## α-cristobalite SiO2(101) with a single-silanol surface concentration of 4.9 × 10¹⁴ cm⁻², reaction O-AlH2(NMe3)* + NH3 → O-AlH(NH2)(NMe3)* + H2 (co-reactant's ligand exchange; following O-H* + AlH3(NMe3) → O-AlH2(NMe3)* + H2; the grafted Al is bonded to one O of the surface), 1.63 nm² cell
r²SCAN+rVV10 results
saddle-point distance R(Al···N) of the bond formed in the reaction: 1.96 Å
saddle-point distance R(H···O) of the bond formed in the reaction: 1.62 Å
H···H distance at the TS (bond formation): 0.91 Å
TS bond length of the scissile N-H bond: 1.06 Å
TS bond length of the scissile O-H bond: 1.35 Å
TS bond length of the scissile Al-H bond: 1.90 Å

## amorphous GaZnO_x (Ga/Zn = 5/1), O atom (bonded to 3 Ga; 3.07 Å from the defect) at an O vacancy with one H 3.9 Å away (charge -1; as H on metal; the missing O was bonded to 2 Ga and 2 Zn; the metals nearest to the vacant site are Ga at 1.4 Å, Ga at 1.7 Å, Ga at 2.1 Å, Ga at 3.0 Å and Ga at 3.6 Å)
DFT (r2SCAN) results
remark: not checked against measurements; a learned potential made the glass; metals trap two of the electrons; without the cell's charged background, about 0.2 eV higher per unit of positive charge; with the core hole its sign may differ
initial-state contribution to the O 1s binding energy shift from the average over O atoms in the defect-free film: -0.35 eV
defect-induced initial-state shift in the O 1s binding energy of the same atom: -0.11 eV

## polar orthorhombic (Pca21) ZrO2 with La on 6.25% of the cation sites and F on 3.12% of the anion sites, stress-free, one quasi-random Zr30La2O62F2 cell
r²SCAN+rVV10 results
average anion off-centering along the polar direction, relative to the fluorite sites: 0.273 Å

## amorphous InGaZnO_x (In/Ga/Zn molar ratio 1/1/4), Zn atom (bonded to 4 O; 2.28 Å from the defect) at an O vacancy with one H 3.6 Å away (charge -1; as H on metal; the missing O was bonded to 2 In and 2 Zn; the metals nearest to the vacant site are In at 1.8 Å, In at 2.1 Å, Zn at 2.3 Å, Zn at 2.4 Å and In at 3.5 Å)
HSE06 on r²SCAN geometries results
remark: such values missed their lab check; a learned potential made the glass; it may ionize in a larger cell; metals trap two of the electrons, and in HSE06 such forms are almost never as stable as charge +1
nuclear quadrupole coupling constant C_Q of ⁶⁷Zn: 22.4 MHz

## polar orthorhombic (Pca21) Hf0.75Zr0.25O2 with Sc on 12.5% of the cation sites and compensating vacancies on 3.12% of the O sites, stress-free, one quasi-random Hf21Zr7Sc4O62 cell, uniform polarization reversal through the tetragonal structure
r²SCAN+rVV10 results
mean anion displacement relative to the cations: 0.464 Å
mean effective charge of an anion over its switching displacement: -1.96 e

## hydroxylated α-Al2O3(0001), with 15.3 bridging OH per nm², reaction O-H* + O-Mg(OH)* → (O)2Mg* + H2O (condensation; following O-H* + MgCp2 → O-Mg(C5H5)* + CpH and then O-Mg(C5H5)* + H2O → O-Mg(OH)* + CpH; the grafted Mg is bonded to one O and two OH of the surface), 1.37 nm² cell
r²SCAN+rVV10 results
remark: charges from the smooth valence density
net charge on the reacting H atom from Bader analysis of the transition state: 0.63 e
net charge on the reacting Mg atom from Bader analysis of the transition state: 1.67 e

## zinc-blende ZnS (F-43m), Ag on Zn's site next to interstitial H, charge 0, atom: S with 3 Zn at 2.29 to 2.31 Å and 1 Ag at 2.42 Å, 2.4 Å from the defect
HSE06 ΔSCF on r²SCAN geometries results
remark: such values missed their lab check, which had only other elements
EB(S 2p) − EB(S 2p, perfect crystal): -0.34 eV

## Nb in place of one Ir atom 4.6 Å below the stepped Ir(211) surface
r²SCAN+rVV10 on rescaled rev-vdW-DF2 geometries results
remark: the same calculation in rev-vdW-DF2 missed its lab check on pure metals
Nb_Ir defect formation energy with chemical potentials from solid Nb and solid Ir: -1.98 eV

## a Si vacancy with added H near the interface of SiO2 on Si(001) (model 2), 2.7 Å into the Si from interface 1
DFT (r2SCAN) results
remark: one site in one model; one charge is only metastable; the same calculation in HSE06 missed its lab check
energy of the +1/0 charge transition level above the valence-band maximum of silicon: -0.21 eV

## hexagonal La2O3 (P-3m1), Al on La's site next to N on O's site, charge +2, spin 1/2, on the O site with 4 La at a mean 2.39 Å, about C1 symmetry, nucleus: La with 6 O at 2.31 to 2.70 Å and 1 N at 2.65 Å, 2.65 Å from the atom with the most spin
hybrid DFT (HSE06) results
remark: the isotropic part lacks core polarization
principal ¹³⁹La hyperfine coupling of smallest magnitude: 1.21 MHz
lanthanum-139 principal hyperfine constant A2 (second largest in magnitude): -9.04 MHz
largest-magnitude principal value of the ¹³⁹La hyperfine tensor: -10.2 MHz

## breakdown of (CH3)2NNH2* into N(CH3)2* and NH2* on an Mo(110) surface carrying a preadsorbed Br layer of 5.3 atoms per nm², 1.12 nm² cell
RPBE//rev-vdW-DF2 results
remark: the layer rearranges into a higher form than its reference, and a lower one may exist; the reactant is unbound in this method, so this means little
activation barrier relative to the adsorbed reactant: 0.50 eV

## bare tetragonal SrTiO3(001), SrO-ended, ordered monolayer of the phosphonic acid C4H11O3P (R-PO(OH)2 → RPO3H* + H*, R = butyl, H* on a surface anion), 2.2 molecules per nm², 2 per cell
r²SCAN+rVV10 on rev-vdW-DF2 geometries results
remark: not checked against measurements; protons moved, so the layer isn't quite the equation's product; includes a rearrangement of the surface
average reaction energy per adsorbate (uncoated surface and gas as reference, negative = favourable): -3.96 eV

## N_O + F near the interface of amorphous SiO2 on amorphous InGaZnO4, 6.5 Å into the amorphous InGaZnO4 from interface 1
HISS results
remark: one site in one model; includes a wider rearrangement of the stack; its depth differs with its charge; not checked against measurements
dissociation energy for release of a free F atom, defect charge q = +1 in both initial and final states: 4.23 eV
dissociation energy for release of a free F atom, defect charge q = 0 in both initial and final states: 3.27 eV

## reaction AlH2(dmap)* → AlH2* + dmap* on Al/Cu-terminated θ-CuAl2(101), dmap: 1-dimethylamino-2-propoxide
harmonic transition-state theory on RPBE//rev-vdW-DF2 results
remark: a bond is so stretched that an adsorbate may be little more than its pieces; the barrier may be far too high, as the path may not begin at the reactant's lowest pose; DFT didn't follow the whole path
log10(kf/s⁻¹) at 200 °C: 2.6
log10(kf/s⁻¹) at 300 °C: 4.4
log10(kf/s⁻¹) at 400 °C: 5.7

## amorphous Ga2O3, Ga atom (with a share of the trapped electrons; neighbours O at 1.91, 1.91 and 1.94 Å; nearest metal Ga at 2.45 Å; 1.66 Å from the defect) at an O vacancy holding one H (charge -1; as H on metal; the missing O was bonded to 3 Ga; nearest metals Ga at 1.5 Å, Ga at 1.7 Å, Ga at 2.0 Å, Ga at 3.1 Å and Ga at 3.3 Å)
DFT (r2SCAN) results
remark: such values missed their lab check; a learned potential made the glass; metals trap two of the electrons
quadrupole interaction constant C_Q of the ⁷¹Ga nucleus: -23.7 MHz
asymmetry parameter η of the electric field gradient tensor: 0.50

## Ru(0001) with no preadsorbed species, band of the Ru-O stretch of O bonded to C and Ru (2 modes per cell) at the reacting site before the step W(CO)5* → W(CO)4* + CO* (earlier: W(CO)6 dissociates at its bond to CO), 1.0 nm² cell
r²SCAN+rVV10 results
remark: not checked against measurements
per-cell infrared absorption intensity for light polarized normal to the surface: 1.1 km/mol